{"compound": "amorphous oxide of Ga and Zn in the atomic ratio 1:5", "system": "O atom (bonded to 1 Ga and 3 Zn at 1.88 to 2.16 Å), quenched structure 5, no defects", "method": "r2SCAN meta-GGA", "remark": "such values missed their lab check; a learned potential made the glass", "quadrupole coupling C_Q of ¹⁷O [MHz]": 4.04, "field-gradient asymmetry η": 0.70}
{"compound": "rutile GeO2", "system": "vacancy–Si defect pair (V(Ge)–Si(Ge)), spin-1 center in the -2 charge state, symmetry close to C1", "method": "HSE06 hybrid DFT", "net spin on all the Ge atoms [electrons]": -0.03, "net spin on all the O atoms [electrons]": 2.04, "net spin on all the Si atoms [electrons]": -0.01}
{"compound": "amorphous oxide of In and Zn in the atomic ratio 2:1", "system": "O atom (neighbours Zn at 2.04 Å (which has 4 O), In at 2.11 Å (5 O), In at 2.18 Å (6 O)), defect-free, melt-quenched sample 4, broadened by 1 eV, energy scale aligned to the experimental peak of ZnO", "method": "r2SCAN with a full core hole", "remark": "not checked against measurements; a learned potential made the glass", "peak cross-section of the O K-edge absorption (1st of 5 peaks) [Mb]": 0.97, "peak cross-section of the O K-edge absorption (2nd of 5 peaks) [Mb]": 0.64, "peak cross-section of the O K-edge absorption (3rd of 5 peaks) [Mb]": 0.69, "peak cross-section of the O K-edge absorption (4th of 5 peaks) [Mb]": 0.41, "peak cross-section of the O K-edge absorption (5th of 5 peaks) [Mb]": 0.41}
{"compound": "the gas-phase oxidative addition Rh(Me-amd)(CO) + H2S → RhH(Me-amd)(SH)(CO)", "system": "Me-amd: N,N'-dimethylacetamidinate", "method": "PBE0-D3(BJ)//ωB97X-D3(BJ)", "remark": "the same calculation in ωB97M-V missed its lab check on transition metals' reaction enthalpies", "reaction enthalpy at 298 K [kJ/mol]": -130.3}